Crystal & System & Functional & Remark & Result \\
\hline
O vacancy near the a-Al$_{2}$O$_{3}$/monolayer-WSe$_{2}$ interface & interface 1, depth 4.8 Å into a-Al$_{2}$O$_{3}$, 3 aluminum neighbors & TASK & one site in one model; one charge is only metastable; includes a wider rearrangement of the stack; a lower structure may be missing; the same calculation in HSE06 missed its lab check & trap level E$_{t}$(+2/+1) measured from E$_{V}$ of the WSe$_{2}$ monolayer 1.58 eV \\
interstitial hydrogen near the interface between amorphous HfO$_{2}$ and monolayer WSe$_{2}$ & 5.6 Å inside a-HfO$_{2}$ from interface 2, coordinated by 1 O (q = +1) or 3 Hf (q = -1) & HSE06+D3(BJ) & one site in one model; this method missed its lab check & trap level E$_{t}$(+1/-1) measured from E$_{V}$ of the WSe$_{2}$ monolayer 1.62 eV; E$_{C}$ − ε(+1/-1) for monolayer WSe$_{2}$ 0.13 eV; (+1/-1) charge transition level above the VBM of amorphous HfO$_{2}$ 3.93 eV; E$_{C}$ − E$_{t}$ (+1/-1, a-HfO$_{2}$) 1.63 eV \\